Computed values

alpha-quartz SiO2 in P3221, Mg on Si's site next to N on O's site, in its lowest form at each charge; DD-r2SCAN (remark: not checked against measurements); Ω_rel at q = 0: -13.1 Å^3
4H-SiC in P63mc, As on Si's site next to a vacancy of Si, in its lowest form at each charge; DFT (r2SCAN) (remark: the spin is unsure; not checked against measurements); relaxation volume for q = -1, E_F at the VBM: 4.9 Å^3; trace of the relaxation volume tensor for q = -1, E_F at the CBM: 4.6 Å^3; strain derivative of the defect formation energy, dE_f/dε, for biaxial tension in the (001) plane, q = -1, E_F at the VBM: -80 meV/%; lowest slope of formation energy vs. tensile strain among defect orientations, uniaxial stress along [100], charge -1, Fermi level at the valence band maximum: -39 meV/%; strain coefficient of the formation energy (tension positive) for uniaxial loading along [100] with free lateral relaxation, most positive over orientations, charge -1, Fermi level at E_V: -22 meV/%
beta-Ga2O3 in C2/m, monoclinic, C_O-Zn_Ga associate, charge-state-specific ground-state geometry; hybrid DFT (HSE06) (remark: the pair may not be bound; not checked against measurements); relaxation volume for q = -1, E_F at the VBM: 9.1 Å^3; trace of the relaxation volume tensor for q = -1, E_F at the CBM: 1.7 Å^3; strain derivative of the defect formation energy, dE_f/dε, for biaxial tension in the (001) plane, q = -1, E_F at the VBM: -309 meV/%; strain derivative of the defect formation energy under uniaxial tension along [100], charge state -1, Fermi level at the VBM: -113 meV/%
alpha-GaN, Mg_Ga-Si_Ga associate, charge-state-specific ground-state geometry; DD-r2SCAN (remark: not checked against measurements); Ω_rel at q = 0: -2.6 Å^3; slope of the defect formation energy versus biaxial strain in the (001) plane (tensile positive) for charge state 0: 33 meV/%; strain derivative of the defect formation energy for uniaxial stress along [100] (tensile strain positive), charge state 0, minimum over defect orientations: 0 meV/%; strain derivative of the defect formation energy for uniaxial stress along [100] (tensile strain positive), charge state 0, maximum over defect orientations: 17 meV/%
monoclinic HfO2 in P2_1/c, monoclinic, Mg_Hf-S_O associate, charge-state-specific ground-state geometry; hybrid DFT (HSE06) (remark: not checked against measurements); relaxation volume for q = -2, E_F at the VBM: 7.1 Å^3; trace of the relaxation volume tensor for q = -2, E_F at the CBM: 7.0 Å^3; strain derivative of the defect formation energy, dE_f/dε, for biaxial tension in the (001) plane, q = -2, E_F at the VBM: -273 meV/%; strain derivative of the defect formation energy under uniaxial tension along [100], charge state -2, Fermi level at the VBM: -97 meV/%
corundum (Al2O3), Rh_i center, charge-state-specific ground-state geometry; hybrid DFT (HSE06) (remark: not checked against measurements); relaxation volume for q = +1, E_F at the VBM: 16.8 Å^3; trace of the relaxation volume tensor for q = +1, E_F at the CBM: 25.0 Å^3